CuAu-ordered Ga2SbAs (P-4m2), +1% biaxial strain in the (001) plane; PBE; average volume per atom 27.1 Å³/atom
trimagnesium diphosphide (Mg$_{3}$P$_{2}$) (P-3m1); vdW-DF-C09 (remark: without LO-TO splitting); maximum zone-center phonon frequency (no LO-TO splitting) 343 1/cm
Sb2Sr2CdFe2O8 (I4/mmm); optB88-vdW; maximum atom-resolved spin moment 2.349 Bohr magnetons
Mg$_{3}$ZnS$_{4}$ (Cm); PBEsol; ρ 2.550 g/cc; ⟨d$_{NN}$⟩ 2.383 Å; lattice constant a 14.51 Å; lattice constant b 3.953 Å; c-axis lattice parameter 6.866 Å; β (conventional cell) 118.2 deg
aluminium tantalate (AlTaO$_{4}$) (Pc); PBE; calculated lowest direct bandgap 3.331 eV
Y$_{2}$MoN$_{2}$O$_{2}$ (P-6m2), at 2.5 GPa; PBE+U; net spin moment 0.12 μB/atom
Hf$_{3}$TiAl$_{2}$C$_{2}$ (P-3m1), P-3m1 order with 17% unlike pairs; PET-MAD-S 1.6 (machine-learned potential); bulk modulus K 133 GPa
Ir$_{2}$CrO$_{6}$ (P4$_{2}$/mnm); PBE+U; maximum atom-resolved spin moment 2.860 Bohr magnetons
InGa3Sb4 (Amm2), at 2 GPa; PBE+D3; average volume per atom 30.1 Å³/atom
WAl$_{4}$ (Cm); PBE; average volume per atom 16.2 Å³/atom
ordered In₀.₅Ga₀.₅AlS₃ (Cm); MACE-MPA-0 (machine-learned potential); bulk modulus K 27 GPa
calcite-type vanadium(III) borate, +0.5% biaxial strain in the (0001) plane; SCAN; maximum atom-resolved spin moment 1.901 Bohr magnetons